{"formula": "Al3 Pd2 Rh1", "sg": "P-3m1, #164", "xc": "r2SCAN", "Rh 4d partial density of states at the Fermi level per eV per Rh atom": 0.68, "Pd 4d partial density of states at the Fermi level per eV per Pd atom": 0.28, "Al 3p partial density of states at the Fermi level per eV per Al atom": 0.31}
{"formula": "Fe1 La2 Si3", "sg": "Fmmm, #69", "xc": "r2SCAN", "Fe–Si nearest-neighbor distance [Å]": 2.33, "La–Si nearest-neighbor distance [Å]": 3.23}
{"formula": "B1 Ir2 Pd1 Sc1", "sg": "P4/mmm, #123", "xc": "r2SCAN", "B0 [GPa]": 224}
{"formula": "CsTa(PO4)2", "sg": "C2/m", "xc": "r²SCAN + SOC", "VB spin splitting [meV]": 0.00, "linear-in-k valence-band spin-splitting parameter [eV Å]": 0.00, "CB spin splitting [meV]": 0.00, "CB spin-splitting coefficient α [eV Å]": 0.00}
{"formula": "Fe1 Ti2", "sg": "Cmcm, #63", "xc": "r2SCAN", "elastic modulus c44 [GPa]": 87.4, "elastic modulus c55 [GPa]": 54.8, "elastic modulus c66 [GPa]": 76.3}
{"formula": "C4 Zn1 Zr8", "sg": "I4/m, #87", "xc": "r2SCAN", "shear modulus [GPa]": 45.0, "Young's modulus [GPa]": 120, "Poisson's ratio ν": 0.34, "density [g/cm^3]": 6.27, "bulk modulus under hydrostatic loading [GPa]": 123, "Ranganathan–Ostoja-Starzewski anisotropy index": 11}
{"formula": "Ca1 In3 Mg2", "sg": "P63/mmc, #194", "xc": "r2SCAN", "bandwidth of hyperbolic dispersion [eV]": 0.00, "average interband contribution to Im(ε) in the 800–2500 nm range": 71}
{"formula": "Ir1 Ti2 Zn1", "sg": "Cmcm, #63", "xc": "r2SCAN", "Fermi-level density of states [per eV per atom]": 0.80}